Simulation summary

Within PBE, MnS in No. 194 (-2.4% uniaxial strain along [11-20]) (remark: doubtful) is found to have an electronic density of states near the Fermi level (within about 0.2 eV) of 0.109 states/eV per atom. Within PBEsol, InGaNAs in No. 25 (-3% biaxial strain in the (100) plane, other dimensions held) is found to have an electronic density of states near the Fermi level (within about 0.2 eV) of 0.193 states/eV per atom, an average Fermi velocity of 4.424 10⁵ m/s and a mean in-plane normal stress in the tension-positive convention of -7.628 GPa.